Computed values

the •Ga≡As3 defect near the HfO2/GaAs(110) interface (1.0 Å into the GaAs from interface 2, the lower (110) face of GaAs against HfO2, total charge +1, reaction: Ga-H + H on an anion → bare Ga + H2) was studied in HSE06 (remark: one path at one site in one model; not checked against measurements), where its activated-complex energy relative to an isolated uncharged dangling bond, H2 in vacuum and a hole at the GaAs valence-band top equals -0.41 eV and its ΔE of the final state (reference: dangling bond alone at q = 0, free H2, one hole at the GaAs VBM) equals -0.91 eV.